formula, symmetry, method, volume [Å^3/atom]
Cd6S5Te, C2, PET-OMat-S+D3(BJ) (machine-learned potential), 27